Simulation summary

Formula  Symmetry  System  Functional  Remark  Formation enthalpy [eV]
tetragonal Pb2SSe  P4/nmm  neutral Se antisite on the Pb site (Se_Pb) (next to 5 S and 1 Se), 32-atom cell, μ_i = μ_i(pure element)  vdW-DF-cx  doubtful: it includes the strain energy of another functional's geometry  2.8
monoclinic Hf3Rh2NiInAl2  Cm  neutral vacancy on the Hf sublattice (V_Hf) (site 2 of 2), 27-atom cell, μ_i = μ_i(pure element)  HSE06 hybrid DFT  doubtful: it includes the strain energy of another functional's geometry  3.9
tetragonal LaIrGe2Si  I4mm  neutral Ir antisite on the La site (Ir_La), 25-atom cell, μ_i = μ_i(pure element)  DFT (PBEsol)  -  5.2
rhombohedral Zn7Se5Te2  R3m  neutral Se self-interstitial (Se_i), 42-atom cell, μ_i = μ_i(pure element)  vdW-DF-C09  doubtful: it includes the strain energy of another functional's geometry  1.8
tetragonal TiCrCo2  P4/mmm  neutral vacancy on the Cr sublattice (V_Cr), 32-atom cell, μ_i = μ_i(pure element)  r2SCAN meta-GGA  doubtful  3.1
trigonal SrGeV2O8  P-3  neutral vacancy on the O sublattice (v_O) (1-fold site), 36-atom cell, μ_i = μ_i(pure element)  HSE06 hybrid DFT  doubtful: it includes the strain energy of another functional's geometry  3.9
rhombohedral KCd4As3  R-3m  neutral As antisite on the Cd site (As_Cd) (4-fold site), 32-atom cell, μ_i = μ_i(pure element)  DFT (PBEsol)  -  1.2
tetragonal HfCrPt6  P4/mmm  neutral vacancy on the Pt sublattice (V_Pt) (next to 2 Cr, 2 Hf and 8 Pt), 32-atom cell, μ_i = μ_i(pure element)  PET-OMat-S (machine-learned potential)  -  1.9
cubic HfFePtAl  F-43m  neutral Hf antisite on the Al site (Hf_Al), 32-atom cell, μ_i = μ_i(pure element)  r2SCAN meta-GGA  -  0.6
orthorhombic Ca3Pt2Rh2Ge4  Immm  neutral vacancy on the Pt sublattice (V_Pt), 33-atom cell, μ_i = μ_i(pure element)  r2SCAN meta-GGA  -  2.0
Pt6Cu5As  Immm  neutral Pt-on-Cu antisite (site 1 of 3), 36-atom cell, from the pure elements  BEEF-vdW  doubtful: it includes the strain energy of another functional's geometry  0.4
SnGeSi10  P3m1  neutral Ge vacancy, 48-atom cell, from the pure elements  r²SCAN+rVV10  -  3.4